DFT results

r2SCAN run on Rb2CrF6 (Fm-3m) (remark: doubtful: the run may have ended in a false, metastable or unconverged electronic or spin state) finished: near-Fermi-level density of states (DOS, window half-width ≈ 0.4 eV) = 0.465 states/eV per atom, largest on-site spin moment = 1.773 Bohr magnetons
r2SCAN run on SnAlAu2Sr (#129) (remark: doubtful) finished: near-Fermi-level density of states (DOS, window half-width ≈ 0.4 eV) = 0.379 states/eV per atom
rVV10 run on MoN (P3m1) finished: near-Fermi-level density of states (DOS, window half-width ≈ 0.4 eV) = 0.577 states/eV per atom
PBEsol run on YB6 (#221), Bi-on-Y substitution, substitution level 1/8 finished: near-Fermi-level density of states (DOS, window half-width ≈ 0.4 eV) = 0.181 states/eV per atom
HSE06 run on Pt3In2 (P63/mmc) (remark: doubtful) finished: near-Fermi-level density of states (DOS, window half-width ≈ 0.4 eV) = 0.156 states/eV per atom
PBEsol run on Sn3AlLa4 (#25), Cd-on-Al substitution, substitution level 1/4 finished: near-Fermi-level density of states (DOS, window half-width ≈ 0.4 eV) = 0.911 states/eV per atom
mBEEF run on ZrHf2C3 (#164), neutral C monovacancy (site 3 of 4), simulation box of 36 atoms finished: near-Fermi-level density of states (DOS, window half-width ≈ 0.4 eV) = 0.128 states/eV per atom
PBEsol run on InSb (#63), Co-on-In substitution (site 1 of 2), 16.7% Co doping (remark: doubtful: the cells may differ in a second way, such as a distortion that only some of them made, so their differences needn't come from the stated change) finished: near-Fermi-level density of states (DOS, window half-width ≈ 0.4 eV) = 0.519 states/eV per atom